{"compound": "Sr₂AuCu", "space_group": "Fm3̄m", "method": "SCAN", "average volume per atom [A^3/atom]": 27}